[r2SCAN] HfO2 (Pca21), F on O's site, on the O site with 3 Hf neighbours at a mean 2.10 Å, net spin 1 μB at charge 0 and 0 μB at charge -1, in a metastable form at charge 0 (remark: one charge is never the lowest (negative U); this method missed its lab check): acceptor ionization energy (0/-) = 4.58 eV, charge-state transition level (0/-) under the CBM = 0.35 eV